an isolated pair of neutral Ne and Zn atoms, lowest electronic state found, classical scattering by the repulsive part of the potential, by centre-of-mass energy
functional: scalar-relativistic ωB97M-V
remark: not checked against measurements
cross section for momentum transfer at an energy of 100 eV: 2.67 Å²
cross section for momentum transfer at an energy of 300 eV: 1.54 Å²
cross section for momentum transfer at an energy of 1000 eV: 0.722 Å²
cross section for momentum transfer at an energy of 3000 eV: 0.331 Å²

YRh2Si2 (space group I4/mmm), r2SCAN structure
functional: r²SCAN+SOC
areal ballistic conductance for transport normal to the (001) plane: 0.584 ×10¹⁵ S/m²
areal ballistic conductance for transport normal to the (100) plane: 0.421 ×10¹⁵ S/m²
areal ballistic conductance for transport normal to the (110) plane: 0.410 ×10¹⁵ S/m²
areal ballistic conductance for transport normal to the (101) plane: 0.445 ×10¹⁵ S/m²
areal ballistic conductance for transport normal to the (111) plane: 0.433 ×10¹⁵ S/m²